Q: What does LDA give for La2PdSi3 (space group C2)?
A: The N(E) within ~0.4 eV of EF is 0.512 states/eV per atom.

Q: What does r2SCAN give for BiIn2Te (space group R-3m)?
A: The B0 is 47 GPa.

Q: What does LDA give for CsTiO6Cl (space group P312) (-1.2% biaxial strain in the (0001) plane)?
A: The computed E_gap is 1.25 eV.

Q: What does DD-PBE0 give for OsLiF6 (space group R-3)?
A: The largest on-site spin moment is 1.808 Bohr magnetons.

Q: What does HISS give for NiTaSi (space group F-43m) (under biaxial strain of -2% in the (001) plane)?
A: The N(E) within ~0.2 eV of EF is 0.435 states/eV per atom, the mean carrier speed at the Fermi energy is 5.763 10⁵ m/s, the energy relative to the unstrained structure is 11.11 meV atom⁻¹ and the avg. in-plane stress (+ = tension) is -6.652 GPa.

Task: estimate the HSE12s result for IrAgCu3 (space group Cm).
Answer: lowest optical phonon frequency at Γ (imaginary shown as negative) 44.45 cm⁻¹

Q: What does r2SCAN+SOC give for Al2Y2Se (space group R-3m) (using the Y2Ga2Se cell parameters)?
A: The N(E) within ~0.2 eV of EF is 0.300 states/eV per atom.

Task: estimate the BEEF-vdW result for W2N (space group P63/mmc).
Answer: computed E_gap 0.00 eV